Computed values

Within PBE, the (11-20) surface of alpha-LiAlO2 [R-3m] (4.2 Å film) is found to have a conduction band minimum below the vacuum level of 2.68 eV.

The (001) surface of scheelite-type NaO4I [I41/a] (8.5 Å film) was studied in r2SCAN, where its conduction band minimum below the vacuum level equals 5.75 eV.

A sheet of ZrSSe [P-3m1] (4 layers) was studied in PBE, where its conduction band minimum below the vacuum level equals 5.79 eV.

Within HSE06@PBE, ordered Ge₀.₅Si₀.₅O₂(110) [I4₁md] (8.6 Å thick) is found to have a conduction band minimum below the vacuum level of 4.97 eV.